Calculated properties

Formula  Symmetry  Functional  Atomic volume [Å3/atom]
Sr5Co2Fe2O11  I4/mmm, tetragonal  r2SCAN+U  13.3
Ca12Ni6Ga  Im-3  DFT (r2SCAN)  26.5
Nb4MoRu3  Im-3m, cubic  DFT-PBE  16.1
K2BaCu3As3  P-62m  r2SCAN+rVV10  24.1